r2SCAN meta-GGA run on Ba1 Na2 O7 V2 in R32, #155 finished: cell volume per atom = 19.5 Å3/atom
r2SCAN meta-GGA run on Sc3IrSi3 in Pnma finished: cell volume per atom = 17.0 Å3/atom
r2SCAN+U run on BaSrNi2O6 in P-6m2 finished: cell volume per atom = 12.6 Å3/atom
r2SCAN meta-GGA run on Fe2AgAl3 in P4/mmm finished: cell volume per atom = 13.4 Å3/atom